Computed values

DFT-PBE gives CuAu-ordered GaAs0.5Sb0.5 in P-4m2, No. 115 a unit-cell parameter a of 4.236 Å and a lattice constant c of 6.000 Å. DFT-PBE gives Se substituting for As (site 3 of 4) in GaAl5As6 in Pmm2 (8.33% Se) a unit-cell parameter a of 4.062 Å, a b-axis lattice constant of 12.32 Å, a lattice constant c of 5.728 Å, a mean dopant–neighbour distance over the 4 closest atoms of 2.580 Å and a change in cell volume per atom of 1.281 %. DFT-PBEsol gives Ga(In) in zincblende indium(III) arsenide (1 of 16 replaced) a unit-cell parameter a of 6.065 Å, a mean dopant–neighbour distance over the 4 closest atoms of 2.486 Å and a change in cell volume per atom of -1.294 %. DFT-PBE predicts that IGZO (InGaZnO4) in R3m, No. 160 has a unit-cell parameter a of 3.356 Å and a lattice constant c of 26.11 Å. DFT-PBEsol predicts that Ag(Mg) in magnesium chromite (MgCr2O4) in I41/amd, No. 141 (1 of 4 replaced) has a unit-cell parameter a of 5.935 Å, a lattice constant c of 8.270 Å, a mean dopant–neighbour distance over the 4 closest atoms of 2.133 Å and a change in cell volume per atom of 2.256 %. DFT-PBE predicts that Cu(Ni) in NiPdPt2Si4 in Pm, No. 6 (1 of 4 replaced) has a unit-cell parameter a of 5.504 Å, a b-axis lattice constant of 3.555 Å, a lattice constant c of 5.982 Å, a mean dopant–neighbour distance over the 10 closest atoms of 2.627 Å and a change in cell volume per atom of 0.681 %. DFT-PBEsol gives GeSi5 in I-4m2, No. 119 a unit-cell parameter a of 3.874 Å and a lattice constant c of 16.43 Å. DFT (LDA) gives Ga15GeAs11Sb3 in Cm, No. 8 a unit-cell parameter a of 6.995 Å, a b-axis lattice constant of 12.12 Å and a lattice constant c of 16.66 Å. DFT-PBE gives Cu(Cd) in ZrCdSb2 in P3m1, No. 156 (25% Cu doping) a unit-cell parameter a of 4.741 Å, a lattice constant c of 6.068 Å, a mean dopant–neighbour distance over the 4 closest atoms of 2.699 Å and a change in cell volume per atom of -3.839 %. DFT-r2SCAN predicts that O(N) (site 4 of 4) in AlIn5N6 in R3, No. 146 (16.7% O doping) has a unit-cell parameter a of 6.003 Å, a lattice constant c of 17.11 Å, a mean dopant–neighbour distance over the 4 closest atoms of 2.164 Å and a change in cell volume per atom of 1.493 %. DFT-PBE predicts that Sn2HfCdAu2 in R3m, No. 160 has a unit-cell parameter a of 4.599 Å, a lattice constant c of 23.21 Å, a ρ of 10.81 g/cm^3, an average distance from each atom to its closest neighbor of 2.819 Å and a minimum distance between any two atoms of 2.785 Å. DFT-PBEsol gives zinc-blende AlP in F-43m a unit-cell parameter a of 5.477 Å. Experiment gives it a = 5.47 Å (zincblende, 298 K).